a single H atom inserted into amorphous Ru₅₀Ta₅₀ (in one cell, at the highest saddle of the easiest endless path, with nearby atoms Ru 1.74, Ta 1.88, Ta 1.90 Å away) was studied in DFT (r2SCAN) (remark: a learned potential made the glass), where its Bader charge of H equals -0.46 e, its rough partial volume of H equals 2.9 Å³ and its largest displacement of a host atom (one of Ru) equals 0.22 Å. H_O in a-GaZnO (Ga:Zn = 1:2) (total charge 0, r(H–Zn)₁ = 1.66 Å, r(H–Zn)₂ = 1.70 Å, r(H···O) = 2.62 Å to the nearest O) was studied in DFT (r2SCAN) (remark: a learned potential made the glass), where its Bader charge of H equals -0.43 e. H trapped at a vacancy in hexagonal Hf (P6₃/mmc, no. 194) (H coordinated by 3 Hf) was studied in DFT (r2SCAN), where its Bader charge of H equals -0.73 e and its Bader volume of H equals 8.0 Å³. Within DFT (r2SCAN), an O vacancy holding one H in amorphous InGaZnO4 (charge 0, with H bonded to Ga at 1.61 Å, Zn at 2.16 Å, In at 2.26 Å, and 2.42 Å from the nearest O) (remark: a learned potential made the glass) is found to have a Bader charge of H of -0.48 e. Cleavage through a sheet of interstitial H in the (0001) plane of hexagonal Ru (P6₃/mmc, no. 194) (hydrogen sheet of 15.79 atoms per nm², i.e. 1 per primitive 1×1 cell, uncharged cell, split between atomic planes separated by 2.13 Å, surface then relaxed with the hydrogen on it) was studied in DFT (r2SCAN), where its Bader charge of H equals -0.24 e, its shortest H-Ru distance equals 1.874 Å and its height of H above the outermost host atom equals 1.04 Å. H_i in a-In-Ga-Zn-O (In:Ga:Zn = 5:1:6) (charge 0, with H bonded to Zn at 1.78 Å, Zn at 1.91 Å, In at 2.09 Å, Zn at 2.15 Å, and 2.14 Å from the nearest O) was studied in DFT (r2SCAN) (remark: a learned potential made the glass), where its Bader charge of H equals -0.24 e. an extra H atom in amorphous Ir45Ta55 (in one cell, at the most stable site, with nearby atoms Ta 1.90, Ta 1.94, Ta 1.97, Ta 2.29 Å away) was studied in DFT (r2SCAN) (remark: a learned potential made the glass), where its Bader charge of H equals -0.60 e, its rough partial volume of H equals 2.0 Å³ and its largest displacement of a host atom (one of Ta) equals 0.09 Å. Within DFT (r2SCAN), H_O in a-InWO (In:W = 14:1) (one H–W bond (1.88 Å) and one H–In bond (2.10 Å), first O neighbour of H at 2.28 Å, defect in the 0 charge state) (remark: a learned potential made the glass) is found to have a Bader charge of H of -0.39 e. H_O in a-InZnO (In:Zn = 1:3) (total charge 0, r(H–Zn)₁ = 1.66 Å, r(H–Zn)₂ = 1.67 Å, r(H···O) = 2.72 Å to the nearest O) was studied in DFT (r2SCAN) (remark: a learned potential made the glass), where its Bader charge of H equals -0.43 e. Within DFT (r2SCAN), V_O containing one H in a-Ga₂O₃ (total charge 0, r(H–Ga)₁ = 1.68 Å, r(H–Ga)₂ = 2.00 Å, r(H···O) = 2.48 Å to the nearest O) (remark: a learned potential made the glass) is found to have a Bader charge of H of -0.50 e. Within DFT (r2SCAN), a single H atom inserted into amorphous Ti₆₀Ni₄₀ (one cell, ground-state site, nearby Ti at 1.89, 1.90, 1.90 and 1.94 Å) (remark: a learned potential made the glass) is found to have a Bader charge of H of -0.88 e, a rough partial volume of H of 1.5 Å³, a change in the cell's magnetic moment on adding H of -0.46 μB and a largest displacement of a host atom (one of Ti) of 0.06 Å. Interstitial H (Hᵢ) in trigonal Ta₂N (P3̄1m, no. 162) (another low-lying interstitial site, hydrogen adjacent to 6 tantalum and 2 nitrogen atoms, 2.14 Å from the nearest tantalum position in the perfect crystal) was studied in DFT (r2SCAN), where its Bader charge of H equals -0.64 e and its Bader volume of H equals 4.5 Å³.